First-principles data

[PBEsol] Au8 Ca1 Pt4 (space group C2/m, monoclinic), neutral Au antisite on the Pt site, periodic cell with 26 atoms: density of states N(E) averaged over approximately EF ± 0.4 eV = 0.440 states/eV per atom
[r²SCAN] NiAs-type IrSb: density of states N(E) averaged over approximately EF ± 0.4 eV = 0.458 states/eV per atom
[AM05] Ag7 Au1 (space group Fm-3m, cubic): density of states N(E) averaged over approximately EF ± 0.4 eV = 0.268 states/eV per atom
[r2SCAN+SOC] NiAs-type CoSb (space group P63/mmc): density of states N(E) averaged over approximately EF ± 0.4 eV = 0.667 states/eV per atom
[PBEsol] Ag1 Zr2 (space group I4/mmm, tetragonal), In-for-Ag substitution, In doping level: 11.1%: density of states N(E) averaged over approximately EF ± 0.4 eV = 0.836 states/eV per atom
[r2SCAN+SOC] Ag4GeSb3Te8 (space group R-3m): density of states N(E) averaged over approximately EF ± 0.4 eV = 0.276 states/eV per atom
[r²SCAN] Mn1 Pd5 Si1 (space group P4/mmm, tetragonal), neutral Mn antisite on the Si site, periodic cell with 28 atoms: density of states N(E) averaged over approximately EF ± 0.4 eV = 0.474 states/eV per atom, spin polarization near the Fermi level = 3.31 %, net spin magnetisation per cell = 21.74 μB, largest local magnetic moment (spin contribution) = 4.252 μB
[PBEsol+SOC] Ni6 Sb1 (space group P4/mmm, tetragonal): density of states N(E) averaged over approximately EF ± 0.4 eV = 1.379 states/eV per atom, largest local magnetic moment (spin contribution) = 0.561 μB, max. abs. orbital moment on a single atom = 0.040 μB
[r²SCAN] Ag6 Sn1 Zn6 (space group C2/m, monoclinic), Ga-for-Zn substitution (site 1 of 2), 1 out of 12: density of states N(E) averaged over approximately EF ± 0.4 eV = 0.237 states/eV per atom
[r²SCAN] Ni2 Pt1 (space group C2/m, monoclinic), Cu-for-Ni substitution (next to 8 Ni and 4 Pt), 1 out of 24: density of states N(E) averaged over approximately EF ± 0.4 eV = 1.035 states/eV per atom, spin polarization near the Fermi level = -67.38 %, net spin magnetisation per cell = 23.94 μB, largest local magnetic moment (spin contribution) = 0.926 μB
[rev-vdW-DF2] indium(III) antimonide (InSb) (space group Cmcm, orthorhombic): density of states N(E) averaged over approximately EF ± 0.4 eV = 0.417 states/eV per atom
[r2SCAN+SOC] B1 Ba1 P1 Ru2 (space group I4mm, tetragonal): density of states N(E) averaged over approximately EF ± 0.4 eV = 0.299 states/eV per atom